Calculated properties

According to PBEsol, Si: silicon with 1 C and 2 H added, structure f76d47 has an energy referenced to the starting point of -0.25 eV.